dimerized Si(100) (2×1) with a monolayer of Cl, one on each dimer atom, C atom (in CH3AlCl; bonded to 3 H and Al) of reacted AlMe2Cl (split into CH3AlCl2 (with Cl from the slab, with no bond to the surface) and CH3 (on Si)), adsorbed at a surface density of 0.85 × 10¹⁴ per cm² by PBEsol ΔSCF on r²SCAN+rVV10 geometries (remark: not checked against measurements; other products may be lower) -> core-level C 1s binding-energy shift (relative to C bonded to 3 H and Al in gaseous AlMe2Cl) -0.90 eV
InGaZnO4 (indium gallium zinc oxide) (P2/m), vacancy on the In sublattice neighboring a Ga antisite on the Zn site, Ga and Zn ordered in rows, charge -1, spin 1/2, on the In site with 6 O at a mean 2.19 Å, about Cs symmetry, nucleus: Ga with 5 O at 1.85 to 2.17 Å, 4.63 Å from the atom with the most spin, mean of 2 alike by DD-PBE0 on HSE06 geometries (remark: the isotropic part lacks core polarization) -> isotropic ⁶⁹Ga hyperfine coupling a -2.77 MHz, axial ⁶⁹Ga hyperfine coupling b (A∥ = a + 2b) 0.25 MHz
hydroxylated monoclinic HfO2(-111), with 2.3 terminal OH and 2.3 bridging OH per nm², band of the torsion of OH bonded to Hf (the lower in wavenumber of 2 such; one mode per cell) at the reacting site after the step O-H* + HfI4 → O-HfI3* + HI, 1.3 nm² cell by rev-vdW-DF2 (remark: not checked against measurements; the product may have lower forms; less sure, as it couples to atoms that were held) -> infrared intensity (per cell, field normal to the surface) 3.6 km/mol
α-quartz SiO2(0001) slab at a geminal hydroxyl coverage of 9.7 OH/nm², etch step (*O)2SiF2 + CF4(g) → (*O)SiF3 + *OCF3 (CF4 breaking the Si-O back bond), 1.44 nm² slab model by rev-vdW-DF2//r²SCAN+rVV10 (remark: not checked against measurements) -> adsorption energy before reaction (negative if bound) -0.14 eV, reaction energy (from the separated reactants to the product) 1.99 eV, reaction energy (from the separated reactants to the product, at the best site found) 1.31 eV
product complex of the gas-phase protolysis Ir(acac)(CO)2 + H2O2 → Ir(OOH)(CO)2 + Hacac, singlet; Hacac: acetylacetone (enol), acac: acetylacetonate by PBE0-D3(BJ)//ωB97X-D3(BJ) (remark: not checked against measurements) -> enthalpy at 298 K relative to the separated reactants 33.2 kJ/mol
bare molybdenum(110), reaction [C5H4N]* + Mo(CO)6 → [C5H4N]Mo(CO)5* + CO at a full inhibitor layer of pyridine (bound by pyridine → C5H4N* + ½ H2; 4.6 per nm²), 10 Pa gas pressure, 1.54 nm² cell by transition-state theory on rev-vdW-DF2//r²SCAN+rVV10 (remark: not checked against measurements; a higher saddle may lie on the way; from a constrained structure, not a true saddle; with estimated vibrations) -> Arrhenius activation energy of the reaction from the adsorbed state (250 °C) 3.27 eV, log10 of the rate constant of the reaction from the adsorbed state in s⁻¹ (250 °C) -22.5, log10 of the reverse rate constant in s⁻¹ (250 °C) -4.8, log10 of the reaction probability per collision (250 °C) -36.6
gas-phase reaction W(OEt)6 + NH3 → W(NH2)(OEt)5 + EtOH by PBE0-D3(BJ) (remark: not checked against measurements) -> reaction enthalpy at 298 K 46.7 kJ/mol, reaction entropy at 298 K and 1 bar 35 J/(mol K)
(2×2) phase of fcc-site O on Ir(111) at 1/4 ML coverage, surface Ir atom (bonded to 9 Ir, and to C of the adsorbate; 1.1 Å below the adsorbate-free surface's top heavy atom) beside intact adsorbed RuCp2, adsorbed at a surface density of 0.98 × 10¹⁴ per cm² by PBEsol ΔSCF on r²SCAN+rVV10 geometries (remark: its lab check passed, but had no case like this; partly dissociated, with a bond stretched by over 18%) -> core-level Ir 4f7/2 binding energy (from the Fermi level, calibrated to one measured line) 60.49 eV, core-level Ir 4f7/2 binding-energy shift (relative to the substrate's own line) -0.32 eV
reaction RuO(MeCp)* → Ru(MeCp)* + O* on Ru(0001) by harmonic transition-state theory on r²SCAN+rVV10//rev-vdW-DF2 (remark: the same calculation in rev-vdW-DF2 missed its lab check on barriers) -> log10 of the forward rate constant in s⁻¹ (200 °C) 11.0, log10 of the forward rate constant in s⁻¹ (300 °C) 11.3, log10 of the forward rate constant in s⁻¹ (400 °C) 11.5, log10 of the backward rate constant in s⁻¹ (300 °C, per site at unit coverages) 4.9
B2H6 adsorbate on a hydroxylated α-Al2O3(0001) surface with a bridging OH coverage of 15.3 per nm², coverage 0.73 × 10¹⁴ cm⁻², molecular state by r²SCAN+rVV10 -> shortest nonbonded distance from adsorbate B to surface O 2.83 Å, largest change in B-H bond length on adsorption 0.019 Å
bixbyite In2O3, Gd incorporated on the In sublattice, 24d Wyckoff site, 6 O neighbors at an average of 2.19 Å, most favourable growth conditions, Δμ_Gd = -4.81 eV and Δμ_In = -0.02 eV relative to the elemental phases by r²SCAN with HSE06 band edges (remark: the guest's 4f shell is frozen; not checked against measurements) -> formation energy with Fermi level at valence band top (charge 0) 0.49 eV, formation energy with Fermi level in mid gap 0.49 eV
reaction Ni(cyclo[C(CHCH3)CHCHCHCH])* → Ni* + cyclo[C(CHCH3)CHCHCHCH]* on Al/Ni-terminated NiAl(110) precovered with 2.1 I per nm², lateral cell area: 0.94 nm² by RPBE//rev-vdW-DF2 (remark: this method puts whole depositions too far uphill) -> reaction energy (each species adsorbed separately) 1.01 eV
polar orthorhombic (Pca21) HfO2 with Ca on 3.12% of the cation sites and compensating vacancies on 1.56% of the O sites, (001) film at 0% biaxial strain, one quasi-random Hf31CaO63 cell, uniform polarization reversal through the tetragonal structure by r²SCAN+rVV10 -> mean travel of the anions relative to the cations 0.536 Å, effective charge of an anion over its travel -1.95 e
SiFN(CH3)2 adsorbed on the Ni/Si-terminated NiSi(111) surface by r²SCAN+rVV10//rev-vdW-DF2 (remark: the same calculation in rev-vdW-DF2 missed its lab check; the surface itself rearranges) -> formation energy (against CH4(g), NH3(g), SiH4(g), HF(g) and H2(g)) -1.34 eV
unfunctionalized Cu2O(111), ordered monolayer of the carboxylic acid C13H26O2 (R-COOH → RCOO* + H*, R = dodecyl, H* on a surface anion), packing density 4.84 molecules/nm², 3 per supercell by BEEF-vdW on rev-vdW-DF2 geometries (remark: this kind of calculation missed its lab check; such changes were mostly too negative; a non-stoichiometric surface may be more stable; not every molecule is bonded to the surface; protons moved, so the layer isn't quite the equation's product; includes a rearrangement of the surface) -> change in work function on coating (the step in the vacuum level, with no band bending) -1.40 eV
amorphous InSnZnO with metal composition In:Sn:Zn = 4:1:1 in atomic ratio by DFT-r2SCAN (remark: a learned potential made the glass; not checked against measurements) -> share of O atoms with coordination number 2 0 %, share of O atoms with coordination number 3 37 %, share of O atoms with coordination number 4 62 %, share of O atoms with coordination number 5 0 %
SiICH2CHCH2 adsorbed on Si-terminated MnP-type RhSi(011) (axes b < a < c) by rev-vdW-DF2 (remark: this method missed its lab check) -> formation energy (against CH4(g), SiH4(g), HI(g) and H2(g)) 0.19 eV
Y adatom on Al/Y-terminated D019 Al3Y(10-10), most stable bulk-truncated termination by r²SCAN + transition-state theory with r²SCAN vibrations (remark: this method missed its lab check on pure metals' adatoms; uses lower magnetic states in which it wasn't relaxed) -> log10 of the defect's own diffusion coefficient in cm²/s at 300 °C (along [001]) -18.4, log10 of the surface mass-transport diffusivity δD in cm³/s at 100 °C (along [001], stoichiometric crystal) -57.4, log10 of the surface mass-transport diffusivity δD in cm³/s at 300 °C (along [001], stoichiometric crystal) -40.2, log10 of the surface mass-transport diffusivity δD in cm³/s at 400 °C (along [001], stoichiometric crystal) -35.5